Simulation summary

An In atom (neighbours O at 2.02, 2.05, 2.12 and 2.22 Å; nearest metal Zn at 3.28 Å; 3.05 Å from the defect) at an O vacancy (charge +2; the missing O was bonded to 3 In and 1 Ga; nearest metals In at 2.1 Å, Ga at 2.3 Å, In at 2.5 Å, In at 3.0 Å and Ga at 3.3 Å) in amorphous InGaZnO4 was studied in HSE06 on r²SCAN geometries (remark: such values missed their lab check, which had only other elements; a learned potential made the glass; includes a lasting rearrangement of the glass), where its ¹¹⁵In quadrupole coupling C_Q (eQV_zz/h) equals -256 MHz and its asymmetry parameter η of the electric field gradient tensor equals 0.53. Within r²SCAN, an O atom (bonded to 1 In and 3 Zn; 2.61 Å from the defect) at interstitial H (charge -1; as H on metal; nearest metals Zn at 1.6 Å, Zn at 1.7 Å, Zn at 2.6 Å, Zn at 2.6 Å and Zn at 2.8 Å) in amorphous In-Zn oxide (In:Zn = 1:3) (remark: not checked against measurements; a learned potential made the glass; usually not the lowest form at this charge; includes a lasting rearrangement of the glass; without the cell's charged background, about 0.2 eV higher per unit of positive charge; with the core hole its sign may differ) is found to have an initial-state O 1s core-level shift (CLS) from the mean O binding energy in the defect-free film of -0.01 eV and an initial-state O 1s core-level shift (CLS) from the same atom's binding energy in the pristine structure of 0.17 eV. oxygen interstitial (O_i) in a-In-Ga-Zn-O with In:Ga:Zn = 1:1:2 (site-averaged, Fermi level at the conduction band minimum (n-type limit), ½O2 reference) was studied in r²SCAN (remark: a learned potential made the glass; not checked against measurements, and a related check on crystals missed), where its formation energy at charge 0 equals 0.73 eV and its formation energy at charge -2 equals -0.92 eV. Within r²SCAN+rVV10 with PBEsol's Born charges and ε∞, rutile-structured TiO2 with 2 aluminum substituted for titanium and 1 missing oxygen atom per 16 formula units (lowest arrangement found, (110) film at 0% biaxial strain, space group Fmm2, the ideal rutile cell's axes a ≤ b, single domain at 0 K and fixed strain) (remark: this method missed its lab check; functionals disagree on whether it's polar; for one orientation of the dopants; the cell is polar, so this may be a frozen ferroelectric's response; undoped rutile TiO2 comes out much too soft) is found to have an orientationally averaged static dielectric constant of 373, an out-of-plane static dielectric constant of 128, a zero-frequency relative permittivity along a of 95.4, a static dielectric constant along b of 95.4 and a static dielectric constant along c of 930. Hf0.5Zr0.5O2:Al (12.5 cat%) in the monoclinic P21/c phase with compensating V_O on 3.12% of sites (coherent with the (111) plane of the polar phase at 0% biaxial strain, in its own most stable orientation, one SQS supercell (Hf14Zr14Al4O62)) was studied in r²SCAN+rVV10 (remark: the monoclinic phase is strongly distorted), where its effective coordination number of Al equals 5.1, its average length of bonds to Al equals 1.885 Å, its effective coordination number of Hf equals 6.2, its average length of bonds to Hf equals 2.109 Å, its effective coordination number of Zr equals 6.0 and its average length of bonds to Zr equals 2.115 Å. a freestanding rutile-type SnO2 (P42/mnm) nanosheet with (101) faces and a thickness of 7 cation layers (before adsorption) was studied in r²SCAN+rVV10 (remark: the same calculation in HSE06 missed its lab check; the k-mesh can miss a band edge), where its ionization energy from the bulk VBM averaged over both surfaces equals 7.79 eV. A surface Mo atom (bonded to 2 O and 10 Mo, and to O and C of the adsorbate; 0.9 Å below the adsorbate-free surface's top heavy atom) beside intact adsorbed CO2 on Mo(110), with half a layer of O in threefold hollows (2×1) (coverage 0.89 per nm²) was studied in PBEsol ΔSCF on r²SCAN+rVV10 geometries, where its Mo 3d5/2 binding energy (referenced to the Fermi level, calibrated to one measured line) equals 228.46 eV and its Mo 3d5/2 binding energy shift relative to the substrate peak equals 0.57 eV. Within r²SCAN on HSE06 geometries, an oxygen divacancy (V_O–V_O) in monoclinic O2Zr (charge -1, spin 1/2, on the O site with 4 Zr at a mean 2.21 Å and the O site with 4 Zr at a mean 2.21 Å, about Ci symmetry, nucleus: O with 3 Zr at 2.06 to 2.12 Å, 2.06 Å from the atom with the most spin, mean of 2 alike) (remark: the sign means little, as η is near 1) is found to have a ¹⁷O quadrupolar coupling constant CQ of -0.53 MHz. Within r²SCAN+rVV10//rev-vdW-DF2, the reaction Ru(chd)(CO)3* + O* → Ru(cyclo[CH2CHCHCHCHCH])(CO)3* + OH* on Ru(0001) precovered with 7.5 O per nm² (1.59 nm² cell, chd: 1,3-cyclohexadiene) (remark: the same calculation in rev-vdW-DF2 missed its lab check on clean surfaces' barriers) is found to have an Ea relative to separately adsorbed reactants of 1.53 eV. CCCCC adsorbed on the (10-12) facet of TaSi2 with Si as the terminating layer was studied in RPBE//rev-vdW-DF2 (remark: the same calculation in rev-vdW-DF2 missed its lab check), where its energy of formation from CH4(g) and H2(g) equals 9.47 eV. A surface Rh atom (bonded to 9 Rh, and to C of the adsorbate; 0.1 Å above the adsorbate-free surface's top heavy atom; one of 2 alike) beside reacted CH2 (split into CH (on Rh) and H (on Rh)) on pristine rhodium (111) substrate (adsorbed at an areal density of 1.01/nm²) was studied in RPBE ΔSCF on r²SCAN+rVV10 geometries (remark: other products may be lower), where its Rh 3d5/2 binding energy (referenced to the Fermi level, calibrated to one measured line) equals 307.10 eV and its Rh 3d5/2 binding energy shift relative to the substrate peak equals -0.12 eV. The vacancy–oxygen complex (V_Al–O_N) in AlN (charge -1, spin 1/2, about C1 symmetry, nucleus: O with 3 Al at 1.81 to 1.82 Å, part of the defect, 3.56 Å from the atom with the most spin) was studied in r²SCAN on HSE06 geometries (remark: in a test radical the isotropic part was over 25% off the all-electron value), where its isotropic ¹⁷O hyperfine constant A_iso equals 0.97 MHz and its ¹⁷O anisotropic hfi parameter (A∥ − a)/2 equals -0.24 MHz. the gas-phase electron–La(SiH3)Cl2 collision process yielding the La(SiH3)Cl⁺ fragment ion, a neutral Cl atom and 2 free electrons was studied in B2GP-PLYP-D3(BJ)//ωB97X-D3(BJ) (remark: not checked against measurements), where its thermochemical reaction threshold ΔE(0 K) equals 10.99 eV. Within r²SCAN+rVV10, a surface Si atom (bonded to 3 Si, and to O of the adsorbate; 0.4 Å below the adsorbate-free surface's top heavy atom; one of 2 alike) beside intact adsorbed SO2 on clean (100) surface of silicon with p(2×2) ordering of buckled dimers (adsorbed at an areal density of 0.85/nm²) is found to have a minimum Si–Si bond length of 2.35 Å, a longest Si–Si bond length of 2.37 Å and a Si–O bond length to the adsorbate of 1.71 Å. The reaction O-H* + ZnEt2 → O-ZnEt* + C2H6 (first ligand exchange) on hydroxylated monoclinic HfO2(001) with 7.6×10¹⁴ cm⁻² bridging OH groups (periodic surface cell, 1.06 nm²) was studied in r²SCAN+rVV10 (remark: this method missed its lab check on barriers), where its activation barrier from the adsorbed state equals 0.55 eV, its transition state energy with respect to the isolated reactants equals -0.63 eV, its reverse activation barrier measured from the adsorbed final state equals 1.85 eV and its overall reaction barrier, maximum energy rise from any state to a subsequent state, including product desorption equals 0.55 eV. Within ωB97X-D3(BJ), gaseous AlMeF2 (name: difluoro(methyl)aluminium) is found to have a r(Al-C) of 1.928 Å, an Al–F distance (center to ligand) of 1.650 Å, a C-Al-F bond angle of 122 deg and a F–Al–F angle of 116 deg. Within r²SCAN+rVV10//PBE0-D3(BJ), the gas-phase reaction Mo(acac)3 → Mo(acac)2(CH3) + CH3C(O)CHCO (acac: acetylacetonate) (remark: the same calculation in ωB97M-V missed its lab check on main-group barriers; the saddle lies below the separated products; a bond opens before this saddle, over an unknown barrier) is found to have an Eyring activation enthalpy at 298 K (single step) of 236.1 kJ/mol. the aqueous cleavage of the Si-N bond of Si(OSiH3)3-NHSiH3 (a cluster model of silicon oxynitride) by water (helped by H3PO4) (3 further explicit waters, etchant at 1 mol/L, associative path) was studied in r²SCAN-D4/SMD//B3LYP-D4 (remark: this method missed its lab check), where its ΔGPC relative to isolated reactants (T = 25 °C) equals -27.6 kJ/mol. A Zn atom (bonded to 4 O at 1.89 to 2.05 Å) in amorphous In-Ga-Zn oxide (In:Ga:Zn = 1:3:6) (defect-free, quenched sample 3) was studied in HSE06 on r²SCAN geometries (remark: such values missed their lab check; a learned potential made the glass), where its electric quadrupole interaction constant C_Q(⁶⁷Zn) equals 15.6 MHz. Within scalar-relativistic r²SCAN, an isolated pair of neutral Se and Rh atoms (lowest electronic state found, positive if the Rh end is positive) is found to have a dipole moment at a separation of 0.3 Å of -0.56 D, a dipole moment at a separation of 0.35 Å of -1.73 D, a dipole moment at a separation of 0.4 Å of 0.22 D, a dipole moment at a separation of 0.45 Å of -0.32 D, a dipole moment at a separation of 0.5 Å of -1.65 D and a dipole moment at a separation of 0.6 Å of -1.77 D. the electron-impact fragmentation of AlH(NH2) gas into the cation Al(NH2)⁺ and the atomic anion H⁻ was studied in CCSD(T)//ωB97X-D3(BJ) (remark: not checked against measurements), where its thermochemical reaction threshold ΔE(0 K) equals 9.50 eV. Within transition-state theory on r²SCAN+rVV10, the reaction Ru(chd)(CO)3 → Ru(chd)(CO)2* + CO* (Ru(chd)(CO)3 = tricarbonyl(1,3-cyclohexadiene)ruthenium) at a full inhibitor layer of butylphosphonic acid (bound by BuPO3H2 → PC4H10O3* + ½ H2; 5.6 per nm²), less one molecule per cell, on clean TiN(100) (lateral cell area 1.78 nm², under 10 Pa of gas) (remark: not checked against measurements; from a constrained structure, not a true saddle; with estimated vibrations) is found to have a log10(A / s⁻¹) for the reaction from the adsorbed state at 250 °C of 11.3 and a base-10 logarithm of the unimolecular rate constant from the adsorbed state in s⁻¹ at 250 °C of -28.6. Within rev-vdW-DF2, the reaction Ti(C2H5)I3* → TiI3* + C2H5* on Al-terminated γ-TiAl(110) (remark: this method missed its lab check) is found to have a transition-state energy relative to the adsorbed reactant of 0.46 eV. polar orthorhombic HfO2 (space group 29) with cation-site Mg at 3.12% and compensating O vacancies on 1.56% of the O sublattice (σ = 0, single SQS configuration, Hf31MgO63) was studied in PBEsol (remark: not checked against measurements), where its direction-averaged optical permittivity equals 5.06. Within r²SCAN-D4//ωB97X-D3(BJ), the gas-phase ion-pair formation e⁻ + IrCp(PMe3) → IrCp⁻ + PMe3⁺ + e⁻ (remark: not checked against measurements) is found to have a thermochemical reaction threshold ΔE(0 K) of 9.37 eV. the gas-phase reaction YCl3 + H2O → YCl2(OH) + HCl was studied in r²SCAN-D4//PBE0-D3(BJ) (remark: not checked against measurements), where its ΔrH(298 K) equals 38.1 kJ/mol. AlH(CH3)2Cl adsorbed on Al-terminated RuAl(100) was studied in optB88-vdW//rev-vdW-DF2 (remark: the same calculation in rev-vdW-DF2 missed its lab check), where its formation energy relative to Al(s), CH4(g), HCl(g) and H2(g) equals -2.38 eV. the intermediate in the aqueous cleavage of the Si-O bond of SiH2(OSiH3)-OSiH3 (a cluster model of hydrogen silsesquioxane) by OH⁻ (3 further explicit waters, etchant at 1 mol/L, associative path; at this point: adduct) was studied in B3LYP-D4/C-PCM, where its silicon–oxygen separation along the bond to the leaving group equals 1.808 Å. Within ωB97M-V/C-PCM//B3LYP-D4, the aqueous cleavage of the Si-N bond of Si(CH3)2(NH2)-NHSiH3 (a cluster model of SiCN) by H3PO4 (3 further explicit waters, etchant at 1 mol/L, associative path) (remark: this method missed its lab check) is found to have a G_rel of the reactant complex (RC) at 25 °C, with the infinitely separated reactants set to zero of -8.8 kJ/mol, a Gibbs free energy change at 25 °C from the separated reactants to transition state 1 (Si-O bond-forming step) of 20.1 kJ/mol, a G(first intermediate, adduct) − G(separated reactants) at 25 °C of -9.8 kJ/mol, a ΔG of TS2 vs. separated reactants (H transfer, 25 °C) of 11.4 kJ/mol, a ΔG of the second intermediate vs. separated reactants (adduct, 25 °C) of -28.6 kJ/mol and a G_rel of the 3rd TS (Si-N bond-breaking step, T = 25 °C, zero at isolated reactants) of -16.5 kJ/mol. Within LDA, layered hexagonal (held flat) ZnO with Be on 50% of the cation sites (stress-free, one quasi-random Zn24Be24O48 cell) (remark: the same calculation in HSE06 missed its lab check) is found to have a calculated energy band gap (counting any defect levels) of 2.61 eV. Within r²SCAN, an O atom (bonded to 2 Ga; to 3 Ga without the defect; 2.88 Å from the defect) at an O vacancy holding one H (charge -1; as H on metal; the missing O was bonded to 3 Ga; nearest metals Ga at 1.6 Å, Ga at 1.9 Å, Ga at 2.4 Å, Ga at 3.2 Å and Ga at 3.5 Å) in glassy Ga2O3 (remark: such values missed their lab check; a learned potential made the glass; metals trap two of the electrons, and in HSE06 such forms are almost never as stable as charge +1) is found to have a C_Q(¹⁷O) of 5.73 MHz and an asymmetry parameter η of the electric field gradient tensor of 0.54. Within scalar-relativistic PBE0, an isolated Fe⁰–Bi⁰ atom pair (lowest state found, referenced to the free atoms) (remark: not checked against measurements) is found to have a pair potential V(r) at r = 0.35 Å of 7725.0 eV, a pair potential V(r) at r = 0.4 Å of 5286.4 eV, a pair potential V(r) at r = 0.45 Å of 3745.9 eV, a pair potential V(r) at r = 0.5 Å of 2713.6 eV, a pair potential V(r) at r = 0.6 Å of 1457.5 eV and a pair potential V(r) at r = 0.7 Å of 818.8 eV.